Simulation summary

When the potassium tin arsenide KSnAs (R3m, No. 160) is calculated with MACE-MPA-0 (machine-learned potential), the elastic stiffness constant C44 is 13.35 GPa, the Voigt-Reuss-Hill Poisson ratio ν_VRH is 0.245, the isotropic aggregate VP is 3.386 km/s, the polycrystalline transverse sound velocity is 1.969 km/s and the θD from elastic constants is 205.9 K.

We ran PBEsol+SOC on Mg3TaIr4 (P4/mmm) and found that its calculated band gap is 0.00 eV.

We ran GGA-PBEsol on the Rb-Sr-Ca compound RbSr2Ca3 (P4/mmm, No. 123) (at the lattice parameters of BaSr2Ca3) and found that its electronic DOS in a window of about ±0.2 eV centered on the Fermi energy is 1.140 states/eV per atom, its c-axis Drude plasma frequency is 2.223 eV, its ⟨ρλ⟩ (orientational average) is 31.05 10⁻¹⁶ Ω m² and its ρλ product along [001] is 35.63 10⁻¹⁶ Ω m².

We ran r²SCAN on the Pd-Sn compound Pd5Sn (C2/m, No. 12) ((010) plane strained biaxially by +1.5%) and found that its electronic DOS in a window of about ±0.2 eV centered on the Fermi energy is 0.638 states/eV per atom, its strain energy is 3.260 meV per atom and its mean in-plane stress (negative in compression) is 1.989 GPa.

We ran PBEsol+D3(BJ)-ATM on ordered MgTe0.25Se0.75 (Pm-3m, No. 221) (+2% (111) biaxial strain, out-of-plane dimension fixed) and found that its min. optical phonon freq. at Γ (imag. as negative) is 50.20 cm⁻¹.

We ran GGA-PBEsol on the Y-Ag-Zn-Al compound YAgZnAl2 (I4mm, No. 107) and found that its elastic stiffness constant C33 is 130.7 GPa, its elastic stiffness constant C44 is 51.10 GPa, its Voigt-Reuss-Hill Poisson ratio ν_VRH is 0.298, its isotropic aggregate VP is 5.137 km/s, its polycrystalline transverse sound velocity is 2.755 km/s and its θD from elastic constants is 344.9 K.

We ran r²SCAN on Ag2 Ge1 Hg1 Se3 Te1 (Cm, No. 8) (remark: without LO-TO splitting) and found that its highest-frequency Γ mode without LO–TO splitting is 260 cm⁻¹.

When Hg2Zn3Se5 (R3m) is calculated with PET-MAD-S 1.6 (machine-learned potential) (remark: without LO-TO splitting), the highest-frequency Γ mode without LO–TO splitting is 229 cm⁻¹.

When Sr2AuAs (R-3m) is calculated with SCAN (remark: doubtful: it includes the strain energy of another functional's geometry), the heat of formation is -1.09 eV/atom.

When NbIrSi (F-43m) is calculated with PET-MAD-S 1.6 (machine-learned potential) (remark: without LO-TO splitting), the highest-frequency Γ mode without LO–TO splitting is 298 cm⁻¹.

We ran LAK on C1 N3 Ta2 V2 (Pm, No. 6) (remark: doubtful: it includes the strain energy of another functional's geometry) and found that its heat of formation is -0.96 eV/atom.

When the molybdenum aluminum antimonide Mo2AlSb3 (P-4m2, No. 115) is calculated with HSE (remark: doubtful: it includes the strain energy of another functional's geometry), the heat of formation is -0.01 eV/atom.

We ran MACE-MPA-0 (machine-learned potential) on the Au-Pt compound Au2Pt (Immm, No. 71) and found that its min. optical phonon freq. at Γ (imag. as negative) is 71.66 cm⁻¹.

We ran r²SCAN on the yttrium zirconium oxide YZr4O9 (P1, No. 1) (at p = 5 GPa) and found that its electronic DOS in a window of about ±0.4 eV centered on the Fermi energy is 0.284 states/eV per atom.

When the lanthanum cobalt nickel phosphide LaCoNiP2 (I-4m2, No. 119) ((001) plane strained biaxially by -1%) is calculated with r²SCAN, the lattice parameter along the a axis is 3.769 angstrom, the ρ is 6.602 g/cm3, the average nearest-neighbor distance is 2.406 angstrom, the d_min(La–first shell) is 3.126 angstrom, the distance from La to its farthest first-shell neighbor is 3.391 angstrom and the strain component in the direction normal to (001) is 1.341 %.

We ran HSE on Cd1 Cu2 Se2 Si1 Te2 (C2, No. 5) and found that its lattice parameter along the a axis is 12.79 angstrom, its b lattice parameter is 5.964 angstrom, its lattice parameter c is 5.948 angstrom, its ρ is 5.563 g/cm3, its average nearest-neighbor distance is 2.447 angstrom and its lattice angle β of the conventional cell is 116.4 °.